Computed values

## InGa4P3Sb2 (R3m), (0001)-plane biaxial strain: +3%, cell clamped out of plane
PET-OMAD-S+D3(BJ) (machine-learned potential) results
remark: without LO-TO splitting
highest-frequency Γ mode without LO–TO splitting: 347 1/cm

## ordered GaP0.8Sb0.2 (R3m)
WC results
remark: doubtful: it includes the strain energy of another functional's geometry
heat of formation: -0.3 eV per atom